Computed values

At the HSE06 hybrid DFT level, a Zr_Sb center in orthorhombic Sb₂Se₃ (Pnma, orthorhombic) (Wyckoff position 4c, coordinated by 5 Se at an average distance of 2.84 Å) shows a closest zirconium–selenium distance, charge state +1 of 2.72 angstrom, a displacement of Zr from the lattice site in charge state +1 of 0.46 angstrom, a closest zirconium–selenium distance, charge state -1 of 2.73 angstrom and a displacement of Zr from the lattice site in charge state -1 of 0.45 angstrom.